First-principles data

Formula	Symmetry	Method	Remark	Harmonic-phonon reaction free energy for formation from solid V and F2 gas (200 °C, 1 bar) [eV atom⁻¹]	Harmonic-phonon reaction free energy for formation from solid V and F2 gas (300 °C, 1 bar) [eV atom⁻¹]	Harmonic-phonon reaction free energy for formation from solid V and F2 gas (400 °C, 1 bar) [eV atom⁻¹]
vanadium tetrafluoride	#14	RPBE//rev-vdW-DF2	not checked against measurements; has imaginary modes; open d shells are described poorly without a U	-2.387	-2.323	-2.261